Computed values

LiN (Pnma) (temperature: 800) was studied in PET-MAD, where its difference between the largest and the smallest expansion along the cell's axes, from 300 K to 800 K, in dynamics under a universal potential equals 13.7 10⁻⁶/K.